{"formula": "Nb7Ru6B8", "sg": "P6/m", "xc": "r²SCAN", "average volume per atom [Å^3/atom]": 11.7}
{"formula": "In2 Te9 Zn7", "sg": "R3m, No. 160", "case": "interstitial hydrogen", "xc": "r²SCAN", "binding energy of a single interstitial H atom [eV]": -0.67, "volume occupied by a single inserted H atom [Å3]": 11.7, "Δμ_tot of the cell upon incorporation of a single H atom [Bohr magnetons]": 0.00}
{"formula": "C1 Ta2 Te2", "sg": "P6₃mc, No. 186", "xc": "rev-vdW-DF2", "theoretical density [g/cm^3]": 10.68, "ΔE vs. competing phases [meV/atom]": 17, "electronic density of states at the Fermi level N(EF) [per eV per atom]": 0.14}
{"formula": "Ag1 Mg1 P1 S4", "sg": "I-4, No. 82", "xc": "HSE", "computed minimum direct energy gap [eV]": 3.60}
{"formula": "Be1 Ge1", "sg": "P2₁3, No. 198", "xc": "r²SCAN", "theoretical density [g/cm^3]": 5.02, "ΔE vs. competing phases [meV/atom]": 622, "E_coh [eV per atom]": 3.22, "electronic density of states at the Fermi level N(EF) [per eV per atom]": 0.37}
{"formula": "TlGaF4", "sg": "I4/mcm", "xc": "DD-r2SCANH with spin-orbit coupling", "DD-r2SCANH minimum direct gap minus fundamental gap [eV]": 0.00}
{"formula": "HgGeF6", "sg": "R-3", "case": "(01-12) surface", "xc": "r2SCAN+rVV10", "semilocal ionisation potential IP = E_vac − EV [eV]": 9.87, "E_vac − E_CBM (semilocal DFT) [eV]": 6.47}
{"formula": "As3 Be4 Cs1", "sg": "P4/mmm, No. 123", "xc": "DD-RSH-CAM with spin-orbit coupling", "computed energy band gap [eV]": 1.12}
{"formula": "Cd1 F2", "sg": "P4₂/mnm, No. 136", "xc": "r2SCAN+rVV10", "electron density-of-states effective mass [m_e]": 0.45, "hole DOS mass [m_e]": 3.49, "effective electron mass mn* in the direction of lowest mass [m_e]": 0.42, "electron effective mass in the heaviest direction [m_e]": 0.46, "absolute CBM offset between spin channels [eV]": 0.00, "smallest separation ΔE_min to the next band for near-edge hole states [eV]": 0.00, "experiment": "Cd1 F2 (Fm-3m): electron mass 0.4 m_e"}
{"formula": "Mo1 O6 Te1", "sg": "P-1, No. 2", "xc": "r²SCAN", "computed energy band gap [eV]": 2.18}
{"formula": "Mn1 O7 V2", "sg": "P2₁, No. 4", "xc": "r2SCAN+U", "enthalpy of formation [eV per atom]": -2.11}
{"formula": "Ba1 O6 Ta2", "sg": "Fm-3m, No. 225", "xc": "HSE", "enthalpy of formation [eV per atom]": -3.05}